r2SCAN+rVV10 predicts that perovskite-structured NaTaO3 (epitaxial (001) film at +3% misfit strain, monoclinic Cc) (remark: not checked against measurements) has a mean distance between sodium and its coordinating neighbours of 2.613 angstrom, a shortest Na–ligand distance of 2.442 angstrom, a Na effective coordination number of 8.4, a maximum displacement d_max of Na from its ideal site of 0.20 angstrom, a mean distance between tantalum and its coordinating neighbours of 1.980 angstrom and a shortest Ta–ligand distance of 1.922 angstrom.